DFT (r2SCAN) run on orthorhombic FePdNi (Amm2) finished: density of states within about 0.2 eV of the Fermi level = 0.682 states/eV per atom, spin polarisation near the Fermi level = -59.96 %, largest spin moment on one atom = 3.167 μB
hybrid DFT (HSE06) run on CoAl7 (Fm-3m) finished: density of states within about 0.2 eV of the Fermi level = 0.418 states/eV per atom
optPBE-vdW run on orthorhombic CePtIn₂ (Cmcm) (remark: doubtful: the average over energy may be far from the value at the Fermi level itself, and can even change the other way) finished: density of states within about 0.2 eV of the Fermi level = 2.252 states/eV per atom
LAK run on tetragonal CaNi₂AlGa (I4̄m2) finished: density of states within about 0.2 eV of the Fermi level = 0.557 states/eV per atom